{"formula": "bare MgO(100)", "case": "ligand transfer O* + PF5 → O-PF4* + F*, which hands F to a top Mg atom (originally bonded to 5 O), 1.41 nm² cell", "xc": "r2SCAN+rVV10", "remark": "the saddle covers only part of the step; the saddle may be that of another motion", "interatomic F-Mg distance in the activated complex (bond made by the reaction) [Å]": 2.03, "interatomic P-O distance in the activated complex (bond made by the reaction) [Å]": 1.52, "r(P-F) at the TS, bond broken [Å]": 4.02, "lower bound on the imaginary frequency of the transition state [cm-1]": 127}